IrTiGe (F-43m, no. 216) was studied in hybrid DFT (HSE06), where its atomic volume equals 17 Å³/atom.
CuSrH3 (Cmc21, no. 36) (P = 10 GPa) was studied in DFT (r2SCAN), where its lattice parameter a equals 4.775 Å, its unit cell dimension b equals 10.08 Å, its lattice parameter c equals 4.345 Å, its mass per unit volume equals 4.898 g/cm³, its average nearest-neighbor distance ⟨dNN⟩ equals 1.749 Å and its distance from hydrogen to the closest atom in its first coordination shell equals 1.585 Å.